At the hybrid DFT (HSE06) level, antisite indium on the phosphorus sublattice (InP) in zincblende indium phosphide in F-43m, #216 (charge -1, spin 1/2, about Cs symmetry, nucleus: In with 3 P at 2.58 Å and 1 In at 2.63 Å, 2.63 Å from the atom with the most spin) (remark: the isotropic part lacks core polarization) shows an A(¹¹⁵In) principal value (smallest in magnitude) of -122 MHz, an intermediate-magnitude principal value of the ¹¹⁵In hyperfine tensor of -123 MHz and an A(¹¹⁵In) principal value (largest in magnitude) of -126 MHz.